{"formula": "Ti2MoAu", "sg": "Fm-3m", "xc": "r2SCAN-L", "ΔEf [eV atom⁻¹]": -0.24}
{"formula": "LaPtC2", "sg": "Amm2, No. 38", "xc": "PBEsol", "ΔEf [eV atom⁻¹]": -0.29}